{"formula": "N on O's site in amorphous InGaZnO4 of low density (5.53 g/cm³)", "case": "mean over sites", "xc": "DD-PBE0", "remark": "a learned potential made the glass; not checked against measurements, and a related check on crystals missed", "E_CBM - E(+1/−1) [eV]": 1.34, "E(+1/−1) - E_VBM [eV]": 2.27}